DFT (r2SCAN) gives a Zn atom (bonded to 4 O; 3.64 Å from the defect) at an O vacancy holding one H (charge -1; as H on metal; the missing O was bonded to 2 In and 1 Zn; nearest metals In at 1.8 Å, In at 1.8 Å, Zn at 2.0 Å, Ga at 3.0 Å and Ga at 3.4 Å) in InGaZnO₄ quenched into the amorphous state at 3 K ps⁻¹ (remark: such values missed their lab check; a learned potential made the glass; metals trap two of the electrons, and in HSE06 such forms are almost never as stable as charge +1) a ⁶⁷Zn C_Q of 30.3 MHz and a η_Q of 0.89.